DFT results

Task: estimate the PBEsol result for the (001) face of rutile-type SiO2 (4.0 Å thick film).
Answer: ionization potential 7.09 eV
In the lab, SiO2 (amorphous) shows an ionisation energy of 9.4 eV.

Task: estimate the LDA result for the (010) face of WNb (#65) (18.2 Å thick film).
Answer: work function 4.88 eV

Q: What does PBE give for BaZrAl4SiGe3 (#6)?
A: The energy of formation is -0.22 eV per atom.

Q: What does PBE+D3(BJ) give for an isolated sheet of alpha-TeI (#2) (thickness of 2 layers)?
A: The mean distance to the nearest neighbour is 2.891 Å, the height between the outermost atoms is 12.18 Å and the mean spacing of the layers is 7.507 Å.

Q: What does PBE give for a slab cut parallel to the (110) plane of KCl (approx. thickness 11 Å, Rb instead of the outermost K)?
A: The electron affinity is 1.28 eV.

Q: What does r2SCAN+rVV10 give for the (11-20) face of GaAlN2 (#156) (9.5 Å thick film) (remark: doubtful: it includes the strain energy of another functional's geometry)?
A: The surface energy is 2.37 J/m².

Task: estimate the PW91 result for Ta3CN2 (#38) (remark: doubtful: it includes the strain energy of another functional's geometry).
Answer: energy of formation -0.95 eV per atom

Task: estimate the r²SCAN result for La2B3C (#38).
Answer: volume 18.9 Å³ per atom

Q: What does PBE give for AlSi5Ge6 (P3m1) (close pair) (remark: doubtful)?
A: The interaction energy of the pair (negative for attraction) is 0.312 eV.

Task: estimate the r²SCAN result for Si3C (#44).
Answer: density 2.692 g/cm³, mean distance to the nearest neighbour 1.930 Å, lattice constant a 3.397 Å, lattice constant b 11.54 Å, lattice constant c 6.056 Å and mean distance from Si to its 4 nearest neighbours 2.197 Å

Q: What does LDA give for AuCuSnBi (#156)?
A: The density of states within about 0.2 eV of the Fermi level is 0.431 states/eV per atom and the mean Fermi velocity is 8.295 10⁵ m/s.

Q: What does LDA give for a neutral V(Ge) center in Co4GeSi3 (#146) (periodic cell with 32 atoms)?
A: The mean outward shift of the defect site's first shell of neighbours is -0.046 Å and the largest shift of a host atom is 0.113 Å.

Task: estimate the PBE+D3(BJ) result for Bi4AsTe4Cl (#12).
Answer: volume 31.3 Å³ per atom

Task: estimate the LDA result for a neutral Ga(In) center in InGa3As4 (#160) (periodic cell with 32 atoms).
Answer: computed gap between filled and empty levels 0.000 eV

Q: What does PBE+D3(BJ) give for an isolated sheet of BiSb3Se3Te3 (#8) (thickness 1 layer)?
A: The computed smallest direct gap is 1.022 eV.

Q: What does PBEsol give for the (010) surface of In4GaAs2Sb3 (Cm) (4.4 Å film)?
A: The surface energy is 0.39 J/m².